[PBE-D4] zeolitic SiO2 (IZA code LAU) under 3 bar at 220 K, Kr alone: barrier through the crystal = 6.97 RT, log10 of the Henry constant in mmol/(g bar) = 3.18